Simulation summary

According to LAK on r²SCAN geometries, an O atom (bonded to 2 In and 2 Zn; 3.30 Å from the defect) at an O vacancy (charge +2; the missing O was bonded to 3 In and 1 Ga; nearest metals In at 2.0 Å, Ga at 2.2 Å, In at 2.4 Å, In at 2.8 Å and Zn at 3.5 Å) in amorphous InGaZnO4 with a low mass density of 4.75 g cm⁻³ (remark: such values missed their lab check; a learned potential made the glass; the sign means little, as η is near 1) has a ¹⁷O quadrupole coupling C_Q (eQV_zz/h) of 2.29 MHz.